DFT results

Within DFT (LDA), MgHfRuAu (F-43m) (on the lattice of MgHfRuRh) is found to have a DOS near EF (about ±0.2 eV) of 0.514 states/eV per atom and an average electron speed at the Fermi level of 5.627 10⁵ m/s. Within PET-MAD-S 1.6+D3(BJ) (machine-learned potential), Zn2SeTe (P3m1) (at 2 GPa) is found to have a V/N of 24.3 Å³ per atom. Within DFT-PBEsol, In3Ga2Bi5 (R3m) is found to have a V/N of 35.4 Å³ per atom. Within SevenNet-l3i5 (machine-learned potential), YNiAuZn (R3m) (+2.25% biaxial strain in the (0001) plane, other dimensions held) is found to have a lowest Γ-point phonon frequency excluding acoustic modes (imaginary reported as negative) of 88.93 cm-1. La2Ni2AlSi (P4mm) was studied in DFT (r2SCAN), where its lowest Γ-point phonon frequency excluding acoustic modes (imaginary reported as negative) equals 80.04 cm-1. Ga3AlP3N (Pmm2, orthorhombic) was studied in DFT (r2SCAN), where its formation energy equals -0.54 eV/atom. Within DFT-PBEsol, Sc3Al2N5 (R-3m, rhombohedral) (+3% biaxial strain parallel to (0001)) is found to have a V/N of 10.5 Å³ per atom. Within DFT (r2SCAN), Ca2ZnF6 (P-3m1, trigonal) is found to have a lowest Γ-point phonon frequency excluding acoustic modes (imaginary reported as negative) of -183.8 cm-1, a mean electronic dielectric constant ε∞ of 2.430, a long-wavelength refractive index n∞ averaged over polarisation directions of 1.559 and a signed birefringence (nε − nω) of 0.009.